Cu2Ag4GaSn in Amm2 by r2SCAN+rVV10 (remark: doubtful: the cell and its end members may not have kept one structure) => formation energy referenced to the P-6m2 phases of Cu6GaSn and Ag6GaSn 65.13 meV/atom